Simulation summary

CaF2-type cobalt disilicide, Ti_Si, 1/16 substitution by SCAN+rVV10 → density of states within about 0.4 eV of the Fermi energy 0.383 states/eV per atom
BiTeSe4 (#2) by OFR2 → density of states within about 0.4 eV of the Fermi energy 0.568 states/eV per atom
monoclinic zinc diphosphide, Bi_P (site 1 of 4), 1/32 substitution by hybrid DFT (HSE06) (remark: doubtful: the cell isn't fully relaxed) → energy of substitution 1.88 eV
Cd4FeOSe4 (I-4), (100) surface, 13.6 Å film by r2SCAN+rVV10 → total magnetic moment per atom 0.40 μ_B/atom
CsLi2BiBr6 (#148), Ti_Bi, 1/4 substitution by hybrid DFT (HSE06) → calculated E_LUMO − E_HOMO 2.791 eV, net spin magnetic moment per cell 1 Bohr magnetons, max. atomic spin moment ms 0.909 Bohr magnetons
TeAsI (#11) by rVV10 (remark: without LO-TO splitting) → maximum zone-center phonon frequency (no LO-TO splitting) 196 cm^-1
Pt4Ag(10-11) (#166), 4.8 Å thin film by BEEF-vdW → density of states within about 0.2 eV of the Fermi energy 1.382 states/eV per atom
CoFe2Se4(010) (#12), 6.9 Å thin film by DFT-PBEsol → work function Φ 4.90 eV
Pt2SnSb3 (Pm), neutral Pt vacancy (next to 5 Sb and 1 Sn), 24-atom cell by HSE12s → density of states within about 0.4 eV of the Fermi energy 0.313 states/eV per atom
Sc2WBiO8(010) (#65), 6.9 Å thin film by WC → work function Φ 6.18 eV
IrAsTe (P213) by DFT (r2SCAN) → a-axis lattice constant 6.204 angstrom
Sr2Ta2O7 (C2/m), Cl substituting for O (3-fold site), 1 in 21 by optB86b-vdW (remark: doubtful: differences from other cells or methods may come from unequal k-meshes, smearings or other settings) → max. atomic spin moment ms 0.459 Bohr magnetons
Zr4BN3 (#221) by hybrid DFT (HSE06) → density of states within about 0.4 eV of the Fermi energy 0.255 states/eV per atom
Cu3Ga3Se2Te4 (#9), Te_Se⁰ (site 2 of 2), 24-atom host supercell, chemical potentials taken from the elemental phases by r2SCAN+rVV10 → formation enthalpy 0.45 eV
RuPtCuAl (#47) by DFT (r2SCAN) → density 12.05 g/cm³, average nearest-neighbor distance ⟨dNN⟩ 2.585 angstrom, mean separation ⟨d⟩ between platinum and its 12 closest neighbors 2.699 angstrom, mean separation ⟨d⟩ between ruthenium and its 12 closest neighbors 2.699 angstrom
HfZrS4, neutral Zr vacancy in a sheet, 24-atom cell, from the pure elements by MS0 (remark: doubtful: it includes the strain energy of another functional's geometry) → formation enthalpy 7.48 eV
Au4In3Sn3 (P3m1), Cu substituting for Au (site 1 of 4), 1 in 12 by DFT-PBEsol → density of states within about 0.4 eV of the Fermi energy 0.356 states/eV per atom
Au2Zn2In(100) (#127), 7.8 Å thin film by SG4 → density of states within about 0.2 eV of the Fermi energy 0.353 states/eV per atom
BaAu6Si8 (#148) by HISS → density of states within about 0.4 eV of the Fermi energy 0.272 states/eV per atom
V6MnIn (#200), In_Mn⁰, 32-site supercell by DFT-PBEsol → density of states within about 0.4 eV of the Fermi energy 1.034 states/eV per atom
pyrochlore Sc2Si2O7 (Fd-3m), Cd substituting for Sc, 1 in 8 by DFT (r2SCAN) → net spin magnetic moment per cell 0.999 Bohr magnetons, max. atomic spin moment ms 0.091 Bohr magnetons
Sn5CdTe5Se (#8) by DFT (r2SCAN) → mean separation ⟨d⟩ between selenium and its 6 closest neighbors 3.058 angstrom, mean separation ⟨d⟩ between tellurium and its 6 closest neighbors 3.187 angstrom
cesium tribromide(11-20) (#166), 12.8 Å thin film by r2SCAN+D3(BJ)-ATM+SOC → ionization energy 6.41 eV
TaNbN(010) (#11), 7.7 Å thin film by DFT (r2SCAN) → work function Φ 3.61 eV
ordered Ge2.5Si1.5C (#44) by HISS → calculated electronic band gap 0.00 eV
BaLaCo2O5 (#123) by BEEF-vdW → total magnetic moment per atom 0.61 μ_B/atom
Li2FeAlO4 (#31), S_O (site 2 of 3), 1/16 substitution by DFT (LDA) → net spin magnetic moment per cell 20 Bohr magnetons, max. atomic spin moment ms 3.550 Bohr magnetons
ordered Be2Hf0.5Zr0.5 (#12) by hybrid DFT (HSE06) → calculated electronic band gap 0.00 eV
Fe3B2(101) (#127), 7.5 Å thin film by hybrid DFT (HSE06) → total magnetic moment per atom 1.54 μ_B/atom
Mg2Cd3S3Se2(100) (#44), 6.2 Å thin film by DFT (r2SCAN) → calculated smallest direct gap 2.129 eV
Ru2CuO6 (#136) by vdW-DF (remark: doubtful: it includes the strain energy of another functional's geometry) → enthalpy of formation -1.03 eV/atom
MgZr3Pt2PdIn2 (Amm2), (010) surface, 19.6 Å film by v2-sregTM → work function Φ 4.14 eV